Boltzmann equation in r²SCAN run on O13Sc2Zr5 (No. 146) finished: off-diagonal fraction κ_OD/κ_L at 300 K (BTE, r2SCAN) = 60.95 %, ratio of κ_L in the most conductive direction to that in the least conductive at 300 K (Boltzmann transport, r²SCAN) = 1.16, r2SCAN BTE phonon thermal conductivity κ_ph in the direction of poorest heat conduction at 300 K = 1.81 W/(m K), average relative linewidth ⟨Γ/ω⟩ at 300 K from the r2SCAN phonon Boltzmann equation = 6.50 %, r2SCAN direction-averaged lattice thermal conductivity κ_L at 300 K = 1.9 W/(m K)
Boltzmann equation in r²SCAN run on Cu2GeS4Sr (No. 154) finished: off-diagonal fraction κ_OD/κ_L at 300 K (BTE, r2SCAN) = 12.31 %, ratio of κ_L in the most conductive direction to that in the least conductive at 300 K (Boltzmann transport, r²SCAN) = 1.07, r2SCAN BTE phonon thermal conductivity κ_ph in the direction of poorest heat conduction at 300 K = 1.66 W/(m K), average relative linewidth ⟨Γ/ω⟩ at 300 K from the r2SCAN phonon Boltzmann equation = 4.26 %, r2SCAN direction-averaged lattice thermal conductivity κ_L at 300 K = 1.73 W/(m K)
Boltzmann equation in r²SCAN run on CdMgO2 (No. 166) finished: off-diagonal fraction κ_OD/κ_L at 300 K (BTE, r2SCAN) = 3.80 %, ratio of κ_L in the most conductive direction to that in the least conductive at 300 K (Boltzmann transport, r²SCAN) = 1.12, minimum over directions of the r2SCAN lattice thermal conductivity (LTC) at 300 K = 8.10 W/(m K), average relative linewidth ⟨Γ/ω⟩ at 300 K from the r2SCAN phonon Boltzmann equation = 2.55 %, average κ_L at 300 K (BTE, r2SCAN) = 8.73 W/(m K)
Boltzmann equation in r²SCAN+rVV10 run on SeTe4Zn5 (No. 44) finished: off-diagonal fraction κ_OD/κ_L at 300 K (BTE, r2SCAN) = 1.93 %, ratio of κ_L in the most conductive direction to that in the least conductive at 300 K (Boltzmann transport, r²SCAN) = 1.18, r2SCAN BTE phonon thermal conductivity κ_ph in the direction of poorest heat conduction at 300 K = 10.32 W/(m K), average relative linewidth ⟨Γ/ω⟩ at 300 K from the r2SCAN phonon Boltzmann equation = 1.01 %, average lattice thermal conductivity at 300 K (r2SCAN+rVV10) = 11.27 W/(m K)
Boltzmann equation in r²SCAN run on CaF6Ge (No. 148) finished: off-diagonal fraction κ_OD/κ_L at 300 K (BTE, r2SCAN) = 21.63 %, ratio of κ_L in the most conductive direction to that in the least conductive at 300 K (Boltzmann transport, r²SCAN) = 1.28, r2SCAN BTE phonon thermal conductivity κ_ph in the direction of poorest heat conduction at 300 K = 1.58 W/(m K), average relative linewidth ⟨Γ/ω⟩ at 300 K from the r2SCAN phonon Boltzmann equation = 6.22 %, r2SCAN direction-averaged lattice thermal conductivity κ_L at 300 K = 1.72 W/(m K)
Boltzmann equation in r²SCAN run on Ba2Se4Si (No. 11) finished: off-diagonal fraction κ_OD/κ_L at 300 K (BTE, r2SCAN) = 20.50 %, ratio of κ_L in the most conductive direction to that in the least conductive at 300 K (Boltzmann transport, r²SCAN) = 1.39, r2SCAN BTE phonon thermal conductivity κ_ph in the direction of poorest heat conduction at 300 K = 0.47 W/(m K), average relative linewidth ⟨Γ/ω⟩ at 300 K from the r2SCAN phonon Boltzmann equation = 4.02 %, r2SCAN direction-averaged lattice thermal conductivity κ_L at 300 K = 0.588 W/(m K)
Boltzmann equation in r²SCAN+rVV10 run on GdTe3 (No. 63) finished: off-diagonal fraction κ_OD/κ_L at 300 K (BTE, r2SCAN) = 3.99 %, average relative linewidth ⟨Γ/ω⟩ at 300 K from the r2SCAN phonon Boltzmann equation = 1.18 %
Boltzmann equation in r²SCAN run on O5Sc2Ti (No. 36) finished: off-diagonal fraction κ_OD/κ_L at 300 K (BTE, r2SCAN) = 7.13 %, ratio of κ_L in the most conductive direction to that in the least conductive at 300 K (Boltzmann transport, r²SCAN) = 1.23, r2SCAN BTE phonon thermal conductivity κ_ph in the direction of poorest heat conduction at 300 K = 7.71 W/(m K), average relative linewidth ⟨Γ/ω⟩ at 300 K from the r2SCAN phonon Boltzmann equation = 2.22 %, average κ_L at 300 K (BTE, r2SCAN) = 8.85 W/(m K), average lattice thermal conductivity at 300 K for a grain size of 20 nm (r2SCAN) = 3.75 W/(m K)